DFT results

## cubic In26TlP27 (F-43m)
r²SCAN results
ion-clamped dielectric constant (r²SCAN): 9.84

## monoclinic Gd2GeO5 (P2_1/c), neutral Ge vacancy
r²SCAN results
change in net spin moment caused by a single vacancy: 2 μB

## stannite-type SnHgCu2Te4
r²SCAN+rVV10 results
density: 6.67 g/cm³
signed distance to the hull of all other phases (positive above): 2 meV atom⁻¹
E_coh per atom: 2.95 eV/atom
N(E_F): 0.03 per eV per atom
measured: density 6.81 g/cm³ (tetragonal, calculated from X-ray cell)

## sulvanite copper tantalum sulfide (100)
r²SCAN results
ionisation energy: 4.77 eV

## rhombohedral Sn18Zr30ScSi5 (R-3m)
r²SCAN results
bulk modulus B: 113 GPa

## wurtzite-stannite MgCu2SiS4 (010)
the study of adsorption in HSE06+D4 (starting from r²SCAN's structures) results
energy change on hydrogen adsorption using the HSE06 hybrid functional with Grimme's D4 dispersion: 1.53 eV

## rhombohedral LaSiTe3 (R-3)
r²SCAN results
density: 4.82 g/cm³
signed distance to the hull of all other phases (positive above): 74 meV atom⁻¹
E_coh per atom: 4.03 eV/atom

## orthorhombic V2Bi24O41 (P222), Tc on the Bi site
the study of a defect (r²SCAN, against HSE06's band edges) results
defect formation energy at mid-gap under the most favorable growth conditions: 0.10 eV